Computed values

Within PBE0-D3(BJ)/SMD//B3LYP-D4, the Si(CH3)2(OSiH3)2 + H2O reaction yielding Si(OH)(CH3)2(OSiH3) + SiH3(OH) in water (1 M in pure H2O, no dissociation, no explicit solvent waters) (remark: checked against only a few measurements) is found to have a G(products) − G(reactants) at 25 °C of 8.8 kJ mol⁻¹.